Computed values

Compound & Functional & Remark & Φ$_{Bn}$ [eV] & Φ$_{Bp}$ [eV] \\
\hline
cubic SnF$_3$(100) with a tetragonal FePd(001) overlayer & r2SCAN+rVV10 with HSE06 band edges & this method failed a lab check: a barrier's change between two metals on one substrate & 1.13 & 2.84 \\